First-principles data

Compound & Space group & Theory & Result \\
\hline
Ag$_2$Au$_3$Ga & C2/c & r2SCAN & average Bader volume per Ag atom 16.1 Å3; average Bader volume per Au atom 19.7 Å3; average Bader volume per Ga atom 12.7 Å3 \\
La3Pd4Au2 & C2/m & r2SCAN & average Bader volume per La atom 21.6 Å3; average Bader volume per Pd atom 22.8 Å3; average Bader volume per Au atom 25.5 Å3 \\
ScO & Pmmn & r2SCAN & average Bader volume per Sc atom 14.0 Å3; average Bader volume per O atom 14.8 Å3 \\
NbRhZn$_2$ & F$\bar{4}$3m & r2SCAN & average Bader volume per Nb atom 14.0 Å3; average Bader volume per Rh atom 18.9 Å3; average Bader volume per Zn atom 12.8 Å3 \\
Ta$_2$Te$_3$ & C2/m & r2SCAN+rVV10 & average Bader volume per Ta atom 16.2 Å3; average Bader volume per Te atom 33.3 Å3 \\
Ca$_2$CdSnBr$_8$ & P2/m & r2SCAN+rVV10 & average Bader volume per Ca atom 13.8 Å3; average Bader volume per Cd atom 17.1 Å3; average Bader volume per Sn atom 23.5 Å3; average Bader volume per Br atom 38.9 Å3 \\
Sr$_{11}$Cd$_6$Sb$_{12}$ & C2/m & r2SCAN+rVV10 & average Bader volume per Sr atom 21.0 Å3; average Bader volume per Cd atom 24.9 Å3; average Bader volume per Sb atom 46.1 Å3 \\
MnRhSn & P6$_3$/mmc & r2SCAN & average Bader volume per Mn atom 12.4 Å3; average Bader volume per Rh atom 19.4 Å3; average Bader volume per Sn atom 18.0 Å3 \\